Simulation summary

r2SCAN run on amorphous InGaZnO4 (cooled at 270 K/ps), In atom (bonded to 5 O at 2.05 to 2.32 Å), defect-free, quenched sample 6 (remark: such values missed their lab check, which had only other elements; a learned potential made the glass) finished: indium-115 quadrupolar coupling C_Q = -253 MHz, quadrupolar asymmetry parameter η_Q = 0.72
r2SCAN with semicore states run on amorphous multicomponent oxide with In, Ga and Zn cations in a mole ratio of 5:1:3, In atom (bonded to 6 O at 2.08 to 2.41 Å), pristine, quenched model 1 (remark: such values missed their lab check, which had only other elements; a learned potential made the glass) finished: indium-115 quadrupolar coupling C_Q = 294 MHz